2H-MoS₂ (#194), indium atom occupying a molybdenum lattice site, with the pure elements as reservoirs | rev-vdW-DF2 with HSE06 band edges (remark: a lower state may be missing; not checked against measurements) | ΔHf (EF = E_VBM + Eg/2) 4.90 eV | most stable charge state with the Fermi level at midgap -1 e
gas-phase reaction WOF4 + SiH4 → W(O)HF3 + SiH3F | ωB97M(2)//PBE0-D3(BJ) (remark: not checked against measurements) | one-step barrier height in enthalpy at 298 K with respect to the free reactants 96.1 kJ mol⁻¹
aqueous [Ag(C2H3O2)(H2O)2], T-shaped, singlet, ligand bound by 1 carboxyl O; ligand, in any protonation state: acetate | ωB97M-V/SMD//B3LYP-D4 with 12 explicit outer waters | total IAO charge on the outer water molecules -0.01 e
clean copper (111) surface, tetrakis(dimethylamido)hafnium adsorbed on a full inhibitor layer of diethyl sulfide (bound by Et2S → C4H9S* + ½ H2; 2.7 per nm²), 1.48 nm² cell | transition-state theory on optB88-vdW//r²SCAN+rVV10 (remark: not checked against measurements; with estimated vibrations) | molecular desorption activation energy from the local Arrhenius slope at 250 °C 0.82 eV | log10 k_des (k_des in s⁻¹) for desorption of the intact molecule at 150 °C 9.3 | log10 k_des (k_des in s⁻¹) for desorption of the intact molecule at 250 °C 11.2 | log10 k_des (k_des in s⁻¹) for desorption of the intact molecule at 350 °C 12.5
gaseous Au(NH3)⁺, singlet, cation of: amminegold | ωB97X-D3(BJ) | zero-point energy EZP 1.069 eV | lowest vibrational frequency in the harmonic approximation 450 cm⁻¹ | largest harmonic wavenumber 3574 cm⁻¹
amorphous InGaZnO4 with 6.9 OH per nm², reaction O-H* + O-SiH(NMe2)2* → (O)2SiH(NMe2)* + HNMe2 (later ligand exchange; following O-H* + SiH(NMe2)3 → O-SiH(NMe2)2* + HNMe2; the grafted Si is bonded to one O of the surface), 1.16 nm² cell | r²SCAN+rVV10 (remark: this method missed its lab check on barriers; may be largely strain; one patch of a glass that a learned potential made) | activation energy barrier (Ea) 1.29 eV | reverse activation energy from the adsorbed products 0.71 eV | overall reaction barrier, maximum energy rise from any state to a subsequent state, including product desorption 1.29 eV
Sc at the (10-12)[1-210] symmetric tilt grain boundary in hcp Ru, one solute atom per 0.69 nm² | RPBE (remark: only its sign in r2SCAN was checked against measurements) | effect of solute on work of separation, per solute atom, Rice-Wang (positive = cohesion-enhancing, negative = embrittling), without solute rearrangement to other surface sites -0.26 eV
the reaction acac* + NH3* → Hacac* + NH2* on Pt(111), Hacac: acetylacetone (enol), acac: acetylacetonate | optB88-vdW//rev-vdW-DF2 (remark: not checked against measurements) | energy of reaction with all species adsorbed separately 0.31 eV